First-principles data

| crystal | system | method | remark | result |
|---|---|---|---|---|
| otherwise H-terminated Si(001)-(2×1) | reaction SiH2Br2(g) → SiH2Br* + Br* (dissociative adsorption) at neighbouring atoms of two dimers in one row (bare Si and bare Si), cell cross-section 2.36 nm² parallel to the surface | ωB97M-V//r2SCAN+rVV10 | r2SCAN+rVV10 missed its lab check on barriers; a barrierless path may exist | activation barrier relative to the adsorbed state 0.01 eV; transition state energy with respect to the isolated reactants -0.72 eV; backward reaction barrier 2.28 eV; overall reaction barrier, maximum energy rise from any state to a subsequent state 0.01 eV |
| Ge(111), with one H on each top Ge atom | etch step (*Ge)3Ge(CH3) + HF(g) → (*Ge)2GeF(CH3) + *GeH (HF breaking the Ge-Ge back bond), 1.25 nm² cell | HSE06-D3(BJ)//r2SCAN+rVV10 | r2SCAN+rVV10 missed its lab check on barriers | activation barrier relative to the adsorbed state 2.25 eV; TS energy relative to separated reactants 2.09 eV; backward reaction barrier 1.34 eV |
| α-cristobalite SiO2(101) with 4.9 Q3 silanols (single Si-OH) per nm² | reaction O-Mn(EtCp)* + H2 → O-MnH* + EtCpH (co-reactant's ligand exchange; following O-H* + Mn(EtCp)2 → O-Mn(EtCp)* + EtCpH; the grafted Mn is bonded to one O and one OH of the surface), cell cross-section 1.63 nm² parallel to the surface | r2SCAN+rVV10 | this method missed its lab check on barriers | activation barrier relative to the adsorbed state 1.05 eV; transition state energy with respect to the isolated reactants 0.98 eV; reverse activation energy from the adsorbed products 0.59 eV; overall barrier height, largest energy difference between any state and a later, higher one, counting desorption 1.36 eV |
| NH2/NH-terminated β-Si3N4(10-10) (4.5 NH2/nm², 4.5 NH/nm²) | etch step (*N)2SiF2 + H2O(g) → (*N)SiF2(OH) + *NH (H2O breaking the Si-N back bond; once the site has reacted with 1 HF), computational cell spanning 1.32 nm² in the surface plane | r2SCAN+rVV10 | this method missed its lab check on barriers; a lower path may exist | activation barrier relative to the adsorbed reactants 1.94 eV; barrier height relative to the separated reactants 1.23 eV; ΔE‡_rev 1.70 eV |